Simulation summary

* CrOF<sub>3</sub> in P4<sub>1</sub>, tetragonal: r2SCAN+U D<sub>calc</sub> 3.53 g/cm^3, signed distance to the hull of all other phases (positive above) 165 meV atom⁻¹